DFT results

We ran vdW-DF2 on sulfur-site iodine (I$_{\mathrm{S}}$) (site 3 of 8) in cadmium mercury sulfide Cd$_5$Hg$_3$S$_8$ (P3m1) (substituted fraction x = 1/24) and found that its substitutional energy is 0.05 eV.
We ran optB88-vdW on rhodium-site silver (Ag$_{\mathrm{Rh}}$) in Ca-Rh-Pt compound Ca$_2$Rh$_3$Pt (R$\bar{3}$m) (substituted fraction x = 1/12) (remark: doubtful: it includes the strain energy of another functional's geometry) and found that its substitutional energy is 0.22 eV.
When sulfur-site selenium (Se$_{\mathrm{S}}$) in HgIn$_4$P$_4$S (R3m) (substituted fraction x = 1/4) is calculated with BEEF-vdW (remark: doubtful: it includes the strain energy of another functional's geometry), the substitutional energy is 0.11 eV.
When zinc-site mercury (Hg$_{\mathrm{Zn}}$) in calcium zinc oxide Ca$_5$ZnO$_6$ (C2/m) (substituted fraction x = 1/4) is calculated with r²SCAN+D3(BJ), the substitutional energy is 1.92 eV.